Calculated properties

* hexagonal YPo (P6_3/mmc, hexagonal): HSE06 hybrid DFT (remark: without LO-TO splitting) top optical phonon 152 cm-1
* V4MnRu (P4/mmm), +3% shear strain between [100] and [001]: r2SCAN meta-GGA density of states within about 0.2 eV of the Fermi level 0.565 states/eV per atom, energy relative to the unstrained cell 3.521 meV/atom, shear stress 2.949 GPa
* full-Heusler ZrCo2Ga: PBEsol+SOC net moment 0.25 μB/atom
* rhombohedral Cs6BiSbS6 (R3m, rhombohedral): DFT-LDA (remark: doubtful) hole mass (harmonic mean over directions) 1.902 m_e
* orthorhombic Co3Ni3Pd2 (Pmmm, orthorhombic): HSE12s density of states within about 0.2 eV of the Fermi level 0.285 states/eV per atom, spin polarisation near the Fermi level -47.82 %, largest spin moment on one atom 2.490 μB
* tetragonal K3Mg2F7 (I4/mmm, tetragonal), -3% equibiaxial strain in (001), other strain components zero: HSE06 hybrid DFT computed smallest direct gap 9.673 eV
* bcc tungsten: DFT-LDA density of states within about 0.2 eV of the Fermi level 0.468 states/eV per atom, mean Fermi velocity 8.335 10⁵ m/s
* rhombohedral SrMoF6 (R-3, rhombohedral): r2SCAN meta-GGA energy of formation -3.27 eV/atom